DFT results

According to r2SCAN, Ti2TaNbCu8 (C2/m, #12) (+1% (010) biaxial strain) has a longest Ta bond length in the first coordination shell of 2.777 Å and a strain along the (010) plane normal of -0.580 %.
According to r2SCAN, Ta2O5 (Cmmm) (+0.8% biaxial strain in the (010) plane) has a longest Ta bond length in the first coordination shell of 2.193 Å and a strain along the (010) plane normal of -0.479 %.
At the PBEsol level, TaPd2 (Cmcm, #63) (+1.6% (001) biaxial strain) shows a longest Ta bond length in the first coordination shell of 2.860 Å and a strain along the (001) plane normal of -1.775 %.
At the r2SCAN level, TiHfTaGe6 (P2, #3) (external pressure of 3 GPa) shows a longest Ta bond length in the first coordination shell of 2.870 Å and a volumetric change of -2.053 %.
At the r2SCAN level, Ta2Se3 (P21/m) (+2.4% biaxial strain in the (100) plane) shows a longest Ta bond length in the first coordination shell of 3.215 Å and a strain along the (100) plane normal of -1.032 %.
At the r2SCAN level, TaIr5 (Cmmm, #65) (-0.75% (001) biaxial strain) shows a longest Ta bond length in the first coordination shell of 2.763 Å and a strain along the (001) plane normal of 0.610 %.
According to r2SCAN, TaNbGe (Fmmm) (+1% uniaxial strain along [001]) has a longest Ta bond length in the first coordination shell of 3.329 Å and an average strain perpendicular to the loading direction of -0.295 %.
According to r2SCAN, TaRh2 (Cmcm, #63) has a longest Ta bond length in the first coordination shell of 3.070 Å.
According to r2SCAN, Ta5Pt (C2/m, #12) (+0.75% (100) biaxial strain) has a longest Ta bond length in the first coordination shell of 3.397 Å and a strain along the (100) plane normal of -0.838 %.
According to r2SCAN, Co4ZrTaSi4 (Cmmm, #65) (-1.6% (001) biaxial strain) has a longest Ta bond length in the first coordination shell of 2.980 Å and a strain along the (001) plane normal of 0.971 %.
According to r2SCAN, Ta5V (Cmmm, #65) (+2.25% (010) biaxial strain) has a longest Ta bond length in the first coordination shell of 3.405 Å and a strain along the (010) plane normal of -2.685 %.
At the r2SCAN level, TaW2Mo (Immm, #71) shows a longest Ta bond length in the first coordination shell of 2.804 Å.
At the r2SCAN level, TaNb2Cr2Mo (Cmmm) (-1.2% biaxial strain in the (010) plane) shows a longest Ta bond length in the first coordination shell of 3.132 Å and a strain along the (010) plane normal of 1.286 %.
According to r2SCAN, CrB-type TaB (+0.8% (001) biaxial strain) has a longest Ta bond length in the first coordination shell of 2.588 Å and a strain along the (001) plane normal of -0.465 %.
At the r2SCAN level, Sr2TaNbF14 (Pm, #6) (-1.5% (001) biaxial strain) shows a longest Ta bond length in the first coordination shell of 2.007 Å and a strain along the (001) plane normal of 1.375 %.